Relaxed structures from a DFT study of the etch step (*Ge)GeF3 → *GeF + GeF2(g) (GeF2 leaving; once the site has reacted with 2 HF) on Ge(111), with one H on each top Ge atom

They can include metastable forms, forms that only their symmetry keeps from distorting, and reference structures, such as a clean host or a free molecule. Many lattices were held, and may come from another functional. Learned potentials proposed many of the starting structures, and made any amorphous part.

A slab (3 F, 54 Ge and 19 H atoms), relaxed in r2SCAN+rVV10 with the first 27 atoms held:
76
Lattice="11.9997 0 0 -5.9999 10.3921 0 0 0 25" pbc="T T F"
H 0 0 6
H 4 0 6
H 8 0 6
H -2 3.464 6
H 2 3.464 6
H 6 3.464 6
H -4 6.928 6
H 0 6.928 6
H 4 6.928 6
Ge 0 0 7.541
Ge 4 0 7.541
Ge 8 0 7.541
Ge -2 3.464 7.541
Ge 2 3.464 7.541
Ge 6 3.464 7.541
Ge -4 6.928 7.541
Ge 0 6.928 7.541
Ge 4 6.928 7.541
Ge 0 2.309 8.358
Ge 4 2.309 8.358
Ge 8 2.309 8.358
Ge -2 5.773 8.358
Ge 2 5.773 8.358
Ge 6 5.773 8.358
Ge -4 9.237 8.358
Ge 0 9.237 8.358
Ge 4 9.237 8.358
Ge 0.012 2.317 10.793
Ge 4.01 2.287 10.776
Ge 8.014 2.316 10.796
Ge -1.991 5.769 10.798
Ge 2.014 5.778 10.792
Ge 6.005 5.751 10.816
Ge -4.039 9.212 10.838
Ge 3.984 9.247 10.808
Ge -0.032 9.255 10.761
Ge 1.955 8.11 11.542
Ge 2.011 1.15 11.6
Ge 6.02 1.155 11.601
Ge 10.019 1.166 11.619
Ge 0.021 4.625 11.614
Ge 4.008 4.583 11.595
Ge 8.018 4.619 11.645
Ge -1.999 8.08 11.602
Ge 5.931 8.04 11.721
Ge 1.985 8.17 13.949
Ge 2.099 1.211 14.028
Ge 6.081 1.156 14.034
Ge 4.097 4.491 14.022
Ge -1.881 8.105 14.031
Ge 10.062 1.187 14.061
Ge 0.065 4.639 14.058
Ge 8.053 4.637 14.093
H 3.329 7.482 14.205
Ge 6.186 8.197 14.223
H 4.169 5.974 14.437
Ge 4.078 0.019 14.828
Ge 8.068 0.021 14.835
Ge 0.103 6.946 14.84
Ge 0.111 0.147 14.885
Ge 6.091 3.42 14.874
Ge -1.932 3.492 14.86
Ge 2.064 3.494 14.858
Ge -3.819 6.945 14.889
Ge 4.968 7.32 16.2
H 4.058 0.006 16.377
H 0.127 0.233 16.424
H 6.062 3.316 16.409
H -1.926 3.477 16.408
H 2.071 3.457 16.402
H -3.758 6.951 16.433
H 0.095 6.988 16.383
H 2.036 10.361 16.379
F 3.29 7.122 16.626
F 5.626 5.8 16.752
F 5.474 8.374 17.489

A slab (3 F, 54 Ge and 19 H atoms), relaxed in r2SCAN+rVV10 with the first 27 atoms held:
76
Lattice="11.9997 0 0 -5.9999 10.3921 0 0 0 25" pbc="T T F"
H 0 0 6
H 4 0 6
H 8 0 6
H -2 3.464 6
H 2 3.464 6
H 6 3.464 6
H -4 6.928 6
H 0 6.928 6
H 4 6.928 6
Ge 0 0 7.541
Ge 4 0 7.541
Ge 8 0 7.541
Ge -2 3.464 7.541
Ge 2 3.464 7.541
Ge 6 3.464 7.541
Ge -4 6.928 7.541
Ge 0 6.928 7.541
Ge 4 6.928 7.541
Ge 0 2.309 8.358
Ge 4 2.309 8.358
Ge 8 2.309 8.358
Ge -2 5.773 8.358
Ge 2 5.773 8.358
Ge 6 5.773 8.358
Ge -4 9.237 8.358
Ge 0 9.237 8.358
Ge 4 9.237 8.358
Ge 0.013 2.322 10.795
Ge 4.022 2.289 10.777
Ge 8.012 2.313 10.799
Ge -1.995 5.769 10.8
Ge 2.021 5.766 10.794
Ge 6.001 5.752 10.808
Ge -4.034 9.23 10.827
Ge -0.025 9.239 10.77
Ge 3.969 9.249 10.803
Ge 6.023 1.14 11.606
Ge 2.018 1.167 11.605
Ge 10.02 1.166 11.62
Ge 0.019 4.629 11.622
Ge 4.016 4.576 11.607
Ge 8.012 4.619 11.642
Ge -2.015 8.08 11.605
Ge 1.958 8.088 11.57
Ge 5.933 8.055 11.674
Ge 6.092 1.113 14.041
Ge 2.133 1.298 14.034
Ge 4.141 4.548 14.034
Ge -1.983 8.098 14.039
Ge 1.937 8.101 13.983
Ge 10.052 1.173 14.064
Ge 0.051 4.65 14.068
Ge 8.033 4.6 14.092
Ge 6.262 8.288 14.139
H 4.341 6.014 14.418
H 3.143 7.251 14.353
Ge 4.059 0.018 14.825
Ge -0.002 6.957 14.843
Ge 2.081 10.354 14.84
Ge 0.149 0.202 14.853
Ge 6.079 3.379 14.875
Ge -1.939 3.479 14.858
Ge 2.094 3.586 14.878
Ge -3.913 6.898 14.912
F 4.914 7.891 15.429
H 4.044 0.01 16.375
H 0.154 0.146 16.401
H 6.069 3.301 16.413
H -1.939 3.462 16.407
H 2.084 3.502 16.419
H -0.01 6.987 16.388
H 2.053 10.333 16.388
H -3.861 6.962 16.453
F 3.049 6.335 16.757
F 5.614 5.779 16.94
Ge 4.528 7.131 17.363
